DFT results

Cu2TiBr6 [R-3] / rVV10 / elastic tensor component C33: 33.58 GPa / elastic tensor component C44: 5.53 GPa / Poisson's ratio (Hill): 0.320
SrGaAlTe4 [P4/nbm, tetragonal] / Hartree-Fock / elastic tensor component C33: 69.30 GPa / elastic tensor component C44: 12.61 GPa / Poisson's ratio (Hill): 0.263 / polycrystalline longitudinal sound velocity: 2.910 km s⁻¹ / polycrystalline shear wave velocity: 1.651 km s⁻¹ / Debye temperature ΘD from the average sound velocity: 162.0 K
HfNbCu [P4/nmm, tetragonal] / HSE06 / elastic tensor component C33: 231.4 GPa / elastic tensor component C44: 50.17 GPa / Poisson's ratio (Hill): 0.324 / polycrystalline longitudinal sound velocity: 4.450 km s⁻¹ / polycrystalline shear wave velocity: 2.273 km s⁻¹ / Debye temperature ΘD from the average sound velocity: 293.1 K
TiNiCu2 [P4/nmm, tetragonal] / PBEsol / elastic tensor component C33: 290.4 GPa / elastic tensor component C44: 79.35 GPa / Poisson's ratio (Hill): 0.374
WRu3Ge4 [R3, rhombohedral] / PBEsol / elastic tensor component C33: 368.1 GPa / elastic tensor component C44: 67.32 GPa / Poisson's ratio (Hill): 0.319 / polycrystalline longitudinal sound velocity: 5.270 km s⁻¹ / polycrystalline shear wave velocity: 2.716 km s⁻¹ / Debye temperature ΘD from the average sound velocity: 372.4 K
RuGe2 [I4/mcm, tetragonal] / HSE06 / elastic tensor component C33: 325.6 GPa / elastic tensor component C44: 85.28 GPa / maximum zone-centre phonon frequency ω_max of the modelled cell: 293.4 1/cm / Poisson's ratio (Hill): 0.293 / polycrystalline longitudinal sound velocity: 5.743 km s⁻¹ / polycrystalline shear wave velocity: 3.107 km s⁻¹
Zr4TiNbN6 [P3m1] / PBEsol / elastic tensor component C33: 447.3 GPa / elastic tensor component C44: 206.3 GPa / Poisson's ratio (Hill): 0.260 / polycrystalline longitudinal sound velocity: 8.234 km s⁻¹ / polycrystalline shear wave velocity: 4.689 km s⁻¹ / Debye temperature ΘD from the average sound velocity: 694.5 K
RbLiPtF6 [P312, trigonal] / PBEsol / elastic tensor component C33: 42.95 GPa / elastic tensor component C44: 13.28 GPa / Poisson's ratio (Hill): 0.311 / polycrystalline longitudinal sound velocity: 3.046 km s⁻¹ / polycrystalline shear wave velocity: 1.596 km s⁻¹ / Debye temperature ΘD from the average sound velocity: 208.5 K
Sc4Zr [I4/m, tetragonal] / HSE06 / elastic tensor component C33: 86.53 GPa / elastic tensor component C44: 43.30 GPa / Poisson's ratio (Hill): 0.292 / polycrystalline longitudinal sound velocity: 5.263 km s⁻¹ / polycrystalline shear wave velocity: 2.851 km s⁻¹ / Debye temperature ΘD from the average sound velocity: 324.9 K
LaHgSi [P6_3/mmc, hexagonal] / r2SCAN / elastic tensor component C33: 114.4 GPa / elastic tensor component C44: 51.40 GPa / Poisson's ratio (Hill): 0.234 / polycrystalline longitudinal sound velocity: 4.262 km s⁻¹ / polycrystalline shear wave velocity: 2.512 km s⁻¹ / Debye temperature ΘD from the average sound velocity: 284.0 K
GaSiSb [P-3m1, trigonal] / PBEsol / elastic tensor component C33: 133.2 GPa / elastic tensor component C44: 33.18 GPa / Poisson's ratio (Hill): 0.256 / estimated Vickers hardness (empirical correlation): 5.288 GPa / polycrystalline longitudinal sound velocity: 4.735 km s⁻¹ / polycrystalline shear wave velocity: 2.711 km s⁻¹
Y2CuNi [P4/mmm, tetragonal] / PBEsol / elastic tensor component C33: 129.0 GPa / elastic tensor component C44: 34.30 GPa / direction-averaged ωp: 5.479 eV / in-plane Drude plasma frequency: 5.536 eV / ωp ∥ c: 5.362 eV / directionally averaged resistivity–mean free path product: 8.882 10⁻¹⁶ Ω m²
Ta3Cu2 [I4/mmm, tetragonal] / BEEF-vdW / elastic tensor component C33: 267.2 GPa / elastic tensor component C44: 75.15 GPa / Poisson's ratio (Hill): 0.333 / polycrystalline longitudinal sound velocity: 4.341 km s⁻¹ / polycrystalline shear wave velocity: 2.174 km s⁻¹ / Debye temperature ΘD from the average sound velocity: 287.8 K
ordered Ga2.5Al0.5As2N [P3m1, trigonal] / PBEsol / elastic tensor component C33: 185.2 GPa / elastic tensor component C44: 37.78 GPa / Poisson's ratio (Hill): 0.312 / estimated Vickers hardness (empirical correlation): 5.383 GPa / polycrystalline longitudinal sound velocity: 5.003 km s⁻¹ / polycrystalline shear wave velocity: 2.612 km s⁻¹
ZrTi2TaN4 [R3m, rhombohedral] / PBEsol / elastic tensor component C33: 477.4 GPa / elastic tensor component C44: 220.6 GPa / Poisson's ratio (Hill): 0.258 / polycrystalline longitudinal sound velocity: 7.849 km s⁻¹ / polycrystalline shear wave velocity: 4.481 km s⁻¹ / Debye temperature ΘD from the average sound velocity: 683.5 K
La2AgIn3 [P3m1, trigonal] / HSE06 / elastic tensor component C33: 79.90 GPa / elastic tensor component C44: 47.42 GPa / Poisson's ratio (Hill): 0.227 / polycrystalline longitudinal sound velocity: 3.872 km s⁻¹ / polycrystalline shear wave velocity: 2.302 km s⁻¹ / Debye temperature ΘD from the average sound velocity: 250.4 K
ScCoFeGe2 [I-4m2, tetragonal] / PBEsol / elastic tensor component C33: 250.5 GPa / elastic tensor component C44: 65.91 GPa / Poisson's ratio (Hill): 0.306 / polycrystalline longitudinal sound velocity: 5.871 km s⁻¹ / polycrystalline shear wave velocity: 3.102 km s⁻¹ / Debye temperature ΘD from the average sound velocity: 423.8 K
Cs2AlCl5 [P4/mmm] / PBEsol / elastic tensor component C33: 43.69 GPa / elastic tensor component C44: 9.29 GPa / Poisson's ratio (Hill): 0.235 / polycrystalline longitudinal sound velocity: 2.839 km s⁻¹ / polycrystalline shear wave velocity: 1.671 km s⁻¹ / Debye temperature ΘD from the average sound velocity: 173.2 K
CaIrCuSi2 [I-4m2] / HSE06 / elastic tensor component C33: 201.5 GPa / elastic tensor component C44: 74.79 GPa / Poisson's ratio (Hill): 0.291 / polycrystalline longitudinal sound velocity: 5.346 km s⁻¹ / polycrystalline shear wave velocity: 2.903 km s⁻¹ / Debye temperature ΘD from the average sound velocity: 378.9 K
Mg4ZrAg [P4/mmm, tetragonal] / PBEsol / elastic tensor component C33: 65.30 GPa / elastic tensor component C44: 59.17 GPa / direction-averaged ωp: 4.527 eV / in-plane Drude plasma frequency: 5.196 eV / ωp ∥ c: 2.736 eV / directionally averaged resistivity–mean free path product: 14.61 10⁻¹⁶ Ω m²
Sc2AsN [P4/mmm] / PBEsol / elastic tensor component C33: 267.1 GPa / elastic tensor component C44: 71.74 GPa / Poisson's ratio (Hill): 0.213 / polycrystalline longitudinal sound velocity: 7.102 km s⁻¹ / polycrystalline shear wave velocity: 4.288 km s⁻¹ / Debye temperature ΘD from the average sound velocity: 563.5 K
SrCdS2O8 [R-3, rhombohedral] / PBEsol / elastic tensor component C33: 72.62 GPa / elastic tensor component C44: 34.43 GPa / Poisson's ratio (Hill): 0.299 / polycrystalline longitudinal sound velocity: 4.763 km s⁻¹ / polycrystalline shear wave velocity: 2.551 km s⁻¹ / Debye temperature ΘD from the average sound velocity: 365.8 K
Zr3STe5 [P3m1, trigonal] / r²SCAN+rVV10 / elastic tensor component C33: 35.76 GPa / elastic tensor component C44: 12.68 GPa / Poisson's ratio (Hill): 0.216
Sr3TiSn2O9 [P-3m1, trigonal] / HSE06 / elastic tensor component C33: 308.2 GPa / elastic tensor component C44: 108.6 GPa / maximum zone-centre phonon frequency ω_max of the modelled cell: 843.4 1/cm / Poisson's ratio (Hill): 0.252 / polycrystalline longitudinal sound velocity: 7.258 km s⁻¹ / polycrystalline shear wave velocity: 4.179 km s⁻¹